Computed values

Within r2SCAN+rVV10+SOC, Al3Cu3NbTa (P4mm) is found to have a density of states N(E) averaged over approximately EF ± 0.2 eV of 0.473 states/eV per atom.